First-principles data

Within TASK on r²SCAN+rVV10 geometries, the TiN/o-Hf0.5Zr0.5O2/TiN stack in short circuit ((001)-oriented Pca2_1 film, Ti-terminated (111) electrodes) (8 cation planes thick, ordered alloy, rock-salt TiN strained to fit the film, abrupt single-domain model, polarization counted from cubic fluorite, with Ta in place of all the outermost cations and 1/2 O added for each outermost cation at its top interface) (remark: not checked against measurements; such voltages were far off in lab checks, mostly with the wrong sign) is found to have a built-in voltage (top electron barrier minus bottom, at zero displacement field) of 0.74 V.
Within r²SCAN+rVV10, a shorted capacitor of polar (Pca21) Hf0.5Zr0.5O2 (001) between W(110) electrodes (8 cation planes thick, ordered alloy, bcc W strained to fit the film, abrupt single-domain model, polarization counted from cubic fluorite, with Nb in place of the metal of the electrode's first plane at its top interface) (remark: not checked against measurements; such voltages were far off in lab checks, mostly with the wrong sign) is found to have a built-in voltage (top electron barrier minus bottom, at zero displacement field) of -0.52 V.
a shorted capacitor of polar (Pca21) Hf0.5Zr0.5O2 (111) between Pt(111) electrodes (6 cation planes thick, ordered alloy, fcc Pt strained to fit the film, abrupt single-domain model, polarization counted from cubic fluorite, with Nb in place of all the outermost cations and 1/2 O added for each outermost cation at its top interface) was studied in TASK on r²SCAN+rVV10 geometries (remark: not checked against measurements; an electrode reconstructed; rough, as the potential in the film isn't linear; such voltages were far off in lab checks, mostly with the wrong sign), where its built-in voltage (top electron barrier minus bottom, at zero displacement field) equals -0.58 V.
Within TASK on r²SCAN+rVV10 geometries, a short-circuited W(110)/HfO2(001)/W(110) capacitor with a polar Pca2_1 film (8 cation planes thick, bcc W strained to fit the film, abrupt single-domain model, polarization counted from cubic fluorite, with 1/2 N added for each outermost cation at its top interface) (remark: not checked against measurements; such voltages were far off in lab checks, mostly with the wrong sign) is found to have a built-in voltage (top electron barrier minus bottom, at zero displacement field) of -0.09 V.